DFT results

| crystal | symmetry | theory | incompressibility [GPa] |
|---|---|---|---|
| YSbO4 | I4_1/amd, #141 | MACE-MPA-0 (machine-learned potential) | 117 |